Simulation summary

Q: What does r²SCAN+U give for tetragonal CoMg30NiO32 [P4/mmm, #123]?
A: The magnitude of the Co quadrupole coupling constant is 108 MHz and the position of the highest-frequency peak in the cobalt NQR spectrum is 23.2 MHz.